First-principles data

Compound	Space group	Case	Method	Remark	Lowest ω_opt(Γ) (< 0 if imaginary) [1/cm]
HOF	No. 19	at 2 GPa	MACE-MPA-0+D3(BJ) (machine-learned potential)	doubtful: it relaxed to a cell whose proportions differ from the given one's by over 8%	94.10
alpha-tungsten hexachloride	-	at 4 GPa	rVV10	-	103.1
Nb2Ru	No. 139	-	hybrid DFT (HSE06)	-	157.2
TaTiMo2P4	No. 25	-	hybrid DFT (HSE06)	-	129.3
Al7NP3As3	No. 160	-	DFT (PBEsol)	-	42.49
Pt3Rh	Pm-3m	-	DFT (r2SCAN)	-	126.2
NbAlN2	No. 141	-	DFT (PBEsol)	-	199.5
HfRhPdAg	No. 47	-	PET-MAD-S 1.6 (machine-learned potential)	-	95.93